Calculations on the (100) facet of TaVSi in P4/nmm (8.8 Å thick layer) with r2SCAN yield a surface energy σ of 2.95 J/m². Calculations on the (10-10) facet of RbKNaSb in P-3m1 (14.6 Å thick layer) with r2SCAN+SOC (remark: doubtful: it includes the strain energy of another functional's geometry) yield a surface energy σ of 0.50 J/m². Calculations on the (10-10) facet of americium(III) chloride in P6$_3$/m (12.7 Å thick layer) with HSE06 (remark: doubtful: it includes the strain energy of another functional's geometry) yield a surface energy σ of -0.08 J/m². With vdW-DF2, we obtain for the (10-10) facet of cesium tin(IV) chloride in P-3m1 (12.5 Å thick layer) (remark: doubtful: it includes the strain energy of another functional's geometry) a surface energy σ of 0.18 J/m². With MACE-MPA-0 (machine-learned potential), we obtain for the (100) facet of LaTiPt$_2$Zn in I-4m2 (4.0 Å thick layer) a surface energy σ of 1.18 J/m². With MACE-MPA-0 (machine-learned potential), we obtain for the (100) facet of SrAuP in I4$_1$md (10.7 Å thick layer) a surface energy σ of 0.82 J/m². With r2SCAN, we obtain for the (10-10) facet of NbPdSi in P-62m (3.7 Å thick layer) a surface energy σ of 2.14 J/m². With PBEsol, we obtain for the (100) facet of TiTa$_2$Ge$_2$ in P4/mbm (13.4 Å thick layer) a surface energy σ of 2.62 J/m². With PBEsol, we obtain for the (010) facet of Y$_3$Au$_2$Ge$_4$ in C2/m (4.4 Å thick layer) a surface energy σ of 1.09 J/m². With BEEF-vdW, we obtain for the (100) facet of Sc$_4$AsS$_3$ in I4/mmm (13.1 Å thick layer) (remark: doubtful: it includes the strain energy of another functional's geometry) a surface energy σ of 0.58 J/m². With PET-OMat-S (machine-learned potential), we obtain for the (100) facet of LaPt in Cmcm (3.9 Å thick layer) a surface energy σ of 0.78 J/m². With r2SCAN, we obtain for the (100) facet of CoPTe in P2$_1$/c (11.5 Å thick layer) (remark: doubtful: it includes the strain energy of another functional's geometry) a surface energy σ of 0.42 J/m².